formula	space group	case	method	remark	vacuum work function [eV]
Rh5CoAl4	No. 123	(110) surface plane, 4.2 Å film	PBEsol	-	4.87
LaBi3	-	(100) thin film, about 9 Å thick ({110} on the underlying tetragonal axes), with Sb for the outermost Bi	HSE06	-	3.64
BaCoNiP2	No. 119	(100) surface plane, 3.8 Å film	HSE06	-	4.43
Ni3GeSi	-	(11-20) thin film, about 8 Å thick (on the ordered crystal's own axes), with V for the outermost Ge	r2SCAN	doubtful	4.94
Ta2WMo2	No. 42	(010) surface plane, 6.8 Å film	r2SCAN+SOC	-	4.81
La3PtTe2	-	(100) thin film, about 9 Å thick (on the ordered crystal's own axes)	MS1	-	2.95
Mg2Zr2Zn	No. 139	(101) surface plane, 9.3 Å film	PBEsol	-	3.48
Ga2SnBi2	No. 139	(101) surface plane, 11.2 Å film	HSE06	-	4.15